DFT results

* bare Si(111) reconstructed 2×2 with adatoms and rest atoms, Si atom (in Cl3Si; bonded to 3 Cl, and to Si of the surface) of reacted SiCl4 (split into Cl3Si (on Si) and Cl (on Si)), adsorbed at a surface density of 0.65 × 10¹⁴ per cm²: r²SCAN on r²SCAN+rVV10 geometries (remark: the real surface's full reconstruction is left out; other products may be lower) net Bader charge of the silicon atom in the ground state 1.86 e, Bader charge of Si with the core hole (hole charge included) 1.34 e, adsorbate's uptake of Bader electrons in response to core ionisation (overstates the charge transfer) 0.54